DFT results

crystal; space group; method; result; experiment
YTiO3F; C2/m, no. 12; DFT (r2SCAN); "density 4.16 g/cm³; energy above competing phases 38 meV/atom; cohesive energy 6.78 eV/atom"; -
SrCaSn intermetallic; Pnma, no. 62; DFT (r2SCAN); "density 3.90 g/cm³; energy above competing phases -36 meV/atom; cohesive energy 3.18 eV/atom"; -
yttrium cobalt silicide (YCo9Si4); I4/mcm, no. 140; DFT (r2SCAN); "density 7.20 g/cm³; energy above competing phases 9 meV/atom; cohesive energy 5.07 eV/atom; states at Fermi level 0.33 per eV per atom"; -
MnCoAl5 intermetallic; Cmcm, no. 63; DFT (r2SCAN); "density 4.21 g/cm³; energy above competing phases 14 meV/atom; cohesive energy 4.02 eV/atom; states at Fermi level 0.31 per eV per atom"; -
cristobalite-type BPO4; -; DFT (r2SCAN); "density 2.79 g/cm³; energy above competing phases -185 meV/atom; cohesive energy 5.97 eV/atom"; density 2.81 g/cm³
Fe2Co2Ge; R-3m; DFT (r2SCAN); "density 8.63 g/cm³; energy above competing phases 54 meV/atom; cohesive energy 4.66 eV/atom; states at Fermi level 0.44 per eV per atom"; -
sodium palladium silicide (NaPd5Si2); I4/mmm, no. 139; DFT (r2SCAN); "density 8.54 g/cm³; energy above competing phases 179 meV/atom; states at Fermi level 0.32 per eV per atom"; -
NpCoPt intermetallic; Imma, no. 74; DFT (r2SCAN); "density 15.61 g/cm³; energy above competing phases 178 meV/atom; cohesive energy 5.46 eV/atom; states at Fermi level 0.96 per eV per atom"; -
strontium zinc tin selenide (SrZnSnSe4); I222, no. 23; r²SCAN+rVV10; "density 5.06 g/cm³; cohesive energy 3.63 eV/atom"; SrZnSnSe4 (orthorhombic): density 5.009 g/cm³ (X-ray density)
chromium nickel arsenide (CrNiAs2); Pnnm, no. 58; DFT (r2SCAN); "density 6.98 g/cm³; energy above competing phases 57 meV/atom; cohesive energy 3.77 eV/atom; states at Fermi level 0.47 per eV per atom"; -
Zr3Tc2Zn intermetallic; P-3m1, no. 164; DFT (r2SCAN); "density 8.27 g/cm³; energy above competing phases 2 meV/atom; cohesive energy 5.59 eV/atom; states at Fermi level 0.46 per eV per atom"; -
barium gadolinium chloride (BaGdCl5); C2/c, no. 15; r²SCAN+rVV10; "density 4.37 g/cm³; energy above competing phases -6 meV/atom; cohesive energy 4.72 eV/atom"; -
RuSn intermetallic; P213, no. 198; DFT (r2SCAN); "density 10.65 g/cm³; energy above competing phases 89 meV/atom; cohesive energy 4.81 eV/atom"; -
calcium vanadium oxide (CaV2O4); Fddd, no. 70; r²SCAN+U; "density 4.07 g/cm³; energy above competing phases 77 meV/atom"; -
BiSb2Te4; R-3m, no. 166; r²SCAN+rVV10; "density 6.96 g/cm³; energy above competing phases 78 meV/atom; cohesive energy 2.69 eV/atom; states at Fermi level 0.49 per eV per atom"; -
Hf6FeGa2 intermetallic; P-62m, no. 189; DFT (r2SCAN); "density 12.19 g/cm³; energy above competing phases 33 meV/atom; cohesive energy 5.71 eV/atom; states at Fermi level 1.00 per eV per atom"; -